| Formula | System | Functional | Remark | Enthalpy of mixing from the two-dimensional end members Sc2Te3 and Sb2Te3 of the same structure type [meV/atom] |
|---|---|---|---|---|
| Sc3Sb5Te12 | atomically thin sheet | PBE | doubtful: the cell and its end members may not have kept one structure | -4.512 |
| Sc3SbTe6 | atomically thin sheet | r2SCAN+rVV10 | doubtful: it includes the strain energy of another functional's geometry | -6.713 |